Within HSE, NaYS2 in R-3m is found to have a calculated Eg (direct) of 4.17 eV, a crystallographic density Dx of 3.23 g cm⁻³ and an energy relative to the most stable decomposition products of -153 meV per atom.
Within r2SCAN+rVV10, TlAgI2 in I4/mcm is found to have an enthalpy of formation of -0.51 eV/atom.
MgZrOsSn in F-43m was studied in r²SCAN, where its calculated Eg (direct) equals 0.77 eV.
Sr2GaAsO6 in Fm-3m was studied in r²SCAN, where its net spin moment equals 0.00 Bohr magnetons per atom.
MgIn2Te4 (magnesium indium telluride) in I-4 was studied in HSE, where its calculated Eg (direct) equals 1.85 eV.
Li4SiO3(O2) in P2_1/m was studied in r²SCAN, where its net spin moment equals 0.00 Bohr magnetons per atom.
NaFeF4 (sodium tetrafluoroferrate) in C2 was studied in r2SCAN+rVV10, where its net spin moment equals 0.28 Bohr magnetons per atom.
Within r²SCAN, CaHgSn in P6_3mc is found to have an enthalpy of formation of -0.60 eV/atom.
Within r²SCAN, NaAlGe2O6 in P-4 is found to have an enthalpy of formation of -2.20 eV/atom.
Within r2SCAN+U, K2NiF5 in P4/mmm is found to have a maximum magnetic moment on an individual atom of 0.91 μB, a magnetic polarization J of 0.00 T and an energy gain of the FM state over the most stable alternative spin configuration of -80.7 meV per magnetic atom.
NiCr2O7 (nickel dichromate) in P2_1 was studied in GGA-PBE, where its enthalpy of formation equals -1.54 eV/atom.
Within HSE, BaThO3 (barium thorate) in I4/mcm is found to have a calculated electronic band gap of 5.07 eV.
Within HSE, LiSn3SbTe5 in R3m is found to have a calculated electronic band gap of 0.25 eV.
AgPbAsSe3 in Cm was studied in r2SCAN+rVV10, where its enthalpy of formation equals -0.26 eV/atom.
ZrSnF6 in R-3 was studied in r2SCAN+U, where its calculated Eg (direct) equals 4.68 eV.
Within HSE, NaLaO2 (sodium lanthanum oxide) in I4_1/amd is found to have a calculated electronic band gap of 4.63 eV.